DFT results

Calculations on cubic KPu4Cl12 [Im-3, No. 204] with r2SCAN+U yield an occupied Cl 3p band center relative to the Fermi level of -4.78 eV.
With r2SCAN+rVV10, we obtain for Eu2AgTe4 [P-4m2] an occupied Te 5s band center relative to the Fermi level of -11.27 eV, a 5p orbital population per Te atom (occupied states) of 4.4 and an occupied Te 5p band center relative to the Fermi level of -2.84 eV.
With r2SCAN+rVV10, we obtain for orthorhombic Tl4Se2S [Cmcm, No. 63] an occupied S 3p band center relative to the Fermi level of -2.79 eV.
With r2SCAN meta-GGA, we obtain for orthorhombic MnAmSe3 [Cmcm, No. 63] an occupied Se 4p band center relative to the Fermi level of -2.82 eV.
Calculations on monoclinic Tl2MnCr2Te6 [C2/m, No. 12] with r2SCAN+rVV10 yield an occupied Cr 3d band center relative to the Fermi level of -2.21 eV, a 5s orbital population per Te atom (occupied states) of 1.8, an occupied Te 5s band center relative to the Fermi level of -11.20 eV, a 5p orbital population per Te atom (occupied states) of 4.4 and an occupied Te 5p band center relative to the Fermi level of -2.72 eV.
With r2SCAN+rVV10, we obtain for hexagonal TaMoSe2S2 [P-6m2, No. 187] an occupied S 3p band center relative to the Fermi level of -3.37 eV.
With r2SCAN meta-GGA, we obtain for RhSn4S8 [R-3m] an occupied S 3p band center relative to the Fermi level of -3.95 eV.
Calculations on tetragonal La5GeBi4 [I4/m, No. 87] with r2SCAN+rVV10 yield an occupied Ge 4p band center relative to the Fermi level of -0.68 eV, a 6s orbital population per Bi atom (occupied states) of 1.6, an occupied Bi 6s band center relative to the Fermi level of -9.93 eV, a 6p orbital population per Bi atom (occupied states) of 3.7 and an occupied Bi 6p band center relative to the Fermi level of -1.42 eV.
Calculations on monoclinic BaLaTe4 [C2/m, No. 12] with r2SCAN+rVV10 yield an occupied Te 5s band center relative to the Fermi level of -10.26 eV, a 5p orbital population per Te atom (occupied states) of 4.6 and an occupied Te 5p band center relative to the Fermi level of -1.82 eV.
Calculations on hexagonal CaGa2Sb2 [P63/mmc, No. 194] with r2SCAN+rVV10 yield an occupied Sb 5p band center relative to the Fermi level of -3.17 eV.
With r2SCAN+rVV10, we obtain for orthorhombic LaMgSb3 [Pbcm, No. 57] an occupied Sb 5p band center relative to the Fermi level of -2.74 eV.
With r2SCAN meta-GGA, we obtain for NaCl-type GaTe an occupied Te 5p band center relative to the Fermi level of -3.38 eV.
With r2SCAN meta-GGA, we obtain for hexagonal EuCuSb [P63/mmc, No. 194] an occupied Sb 5s band center relative to the Fermi level of -9.99 eV, a 5p orbital population per Sb atom (occupied states) of 3.9 and an occupied Sb 5p band center relative to the Fermi level of -3.03 eV.
Calculations on monoclinic SrCaLa2Te4 [P2/m, No. 10] with r2SCAN+rVV10 yield an occupied Te 5p band center relative to the Fermi level of -3.83 eV.
With r2SCAN+rVV10, we obtain for orthorhombic Ba2LaSnSe5 [Cmc21, No. 36] an occupied Sn 5s band center relative to the Fermi level of -7.51 eV, a 5p orbital population per Sn atom (occupied states) of 2.0, a 4p orbital population per Se atom (occupied states) of 4.9 and an occupied Se 4p band center relative to the Fermi level of -3.05 eV.
Calculations on monoclinic Ba3SrLa2Te6 [C2/m, No. 12] with r2SCAN+rVV10 yield an occupied Te 5s band center relative to the Fermi level of -11.89 eV, a 5p orbital population per Te atom (occupied states) of 5.0 and an occupied Te 5p band center relative to the Fermi level of -3.58 eV.
With r2SCAN+rVV10, we obtain for monoclinic La2CuTe4 [P21/m, No. 11] an occupied Te 5s band center relative to the Fermi level of -11.57 eV, a 5p orbital population per Te atom (occupied states) of 4.5 and an occupied Te 5p band center relative to the Fermi level of -3.20 eV.
Calculations on orthorhombic BaLaMnS4 [Cmcm, No. 63] with r2SCAN meta-GGA yield an occupied Mn 3d band center relative to the Fermi level of -3.67 eV, a 3p orbital population per S atom (occupied states) of 4.9 and an occupied S 3p band center relative to the Fermi level of -2.79 eV.
Calculations on monoclinic La2ScZrP4 [P2/m, No. 10] with r2SCAN meta-GGA yield an occupied P 3p band center relative to the Fermi level of -2.79 eV.
With r2SCAN+rVV10, we obtain for monoclinic La6SbS5 [C2/m, No. 12] an occupied Sb 5p band center relative to the Fermi level of -2.44 eV, a 3p orbital population per S atom (occupied states) of 4.5 and an occupied S 3p band center relative to the Fermi level of -4.56 eV.
Calculations on Cs2Yb2AsP [P4mm] with r2SCAN+rVV10 yield an occupied As 4s band center relative to the Fermi level of -10.61 eV, a 4p orbital population per As atom (occupied states) of 4.2, an occupied As 4p band center relative to the Fermi level of -2.52 eV, a 3p orbital population per P atom (occupied states) of 4.2 and an occupied P 3p band center relative to the Fermi level of -2.62 eV.
With r2SCAN meta-GGA, we obtain for orthorhombic Ag2Nb3TeS6 [Amm2, No. 38] an occupied Te 5p band center relative to the Fermi level of -2.67 eV, a 3p orbital population per S atom (occupied states) of 4.4 and an occupied S 3p band center relative to the Fermi level of -3.79 eV.
Calculations on orthorhombic LaTe2S [Cmcm, No. 63] with r2SCAN+rVV10 yield an occupied Te 5p band center relative to the Fermi level of -3.19 eV, a 3p orbital population per S atom (occupied states) of 4.7 and an occupied S 3p band center relative to the Fermi level of -3.10 eV.
With r2SCAN+rVV10, we obtain for rhombohedral Y8Sb4AsSe3 [R-3m, No. 166] an occupied As 4s band center relative to the Fermi level of -11.43 eV, a 4p orbital population per As atom (occupied states) of 4.0, an occupied As 4p band center relative to the Fermi level of -3.30 eV, a 4p orbital population per Se atom (occupied states) of 4.7 and an occupied Se 4p band center relative to the Fermi level of -4.97 eV.